DFT results

Task: estimate the PBEsol ΔSCF on r2SCAN+rVV10 geometries result for a surface Mo atom (bonded to O and 10 Mo, and to S of the adsorbate; 1.1 Å below the adsorbate-free surface's top heavy atom) beside reacted HexSH (split into C6H13S (on Mo) and H (on Mo)) on Mo(110), with half a layer of O in threefold hollows (2×1) (coverage 0.89 per nm²) (remark: its lab check passed, but had no case like this; other products may be lower).
Answer: Mo 3d5/2 binding energy (referenced to the Fermi level, calibrated to one measured line) 228.06 eV and Mo 3d5/2 relative binding energy (substrate line set to zero) 0.16 eV